DFT results

Q: What does HSE06 (relaxed in HSE06) give for low-density a-InGaZnO4 (4.75 g/cm³) with interstitial O (peroxide site, bond lengths at q = 0: O(1)–Ga 1.89 Å, O(1)–In 2.15 Å, O(2)–Zn 2.05 Å, O(2)–In 2.22 Å) (remark: a learned potential made the glass; not checked against measurements, and a related check on crystals missed; the RPA puts such levels lower in energy; one site in one model; includes a lasting rearrangement of the glass)?
A: The transition level below conduction band (0/-2) is 1.28 eV.

Task: estimate the HSE06 result for amorphous gallium zinc oxide (1:5 Ga:Zn) with one O replaced by N (O site, original bond lengths 1.84 Å (Ga) and 1.96, 2.06, 2.15 Å (Zn)) (remark: a learned potential made the glass; not checked against measurements, and a related check on crystals missed; the RPA puts such levels lower in energy; one site in one model).
Answer: transition level below conduction band (+1/-1) 1.46 eV

Task: estimate the HSE06 result for N occupying the oxygen site in a-In2O3 (4-fold O site, pre-defect In–O distances 2.12/2.15/2.17/2.47 Å) (remark: a learned potential made the glass; not checked against measurements, and a related check on crystals missed; a single hole may be bound too weakly; one site in one model).
Answer: transition level below conduction band (0/-1) 0.43 eV and transition level above valence band (0/-1) 1.61 eV